B2 CoFe (Pm-3m, #221) by DFT-PBE → density of states N(E) averaged over approximately E_F ± 0.2 eV 0.682 states/eV per atom, average Fermi velocity 4.006 10⁵ m/s, near-E_F spin polarization -53.94 %, largest local spin magnetic moment μ_spin 2.802 μB; vs lab value: ordered moment = 3 μB (B2, for Fe, ordered alloy, approximate value, polarised neutron diffraction)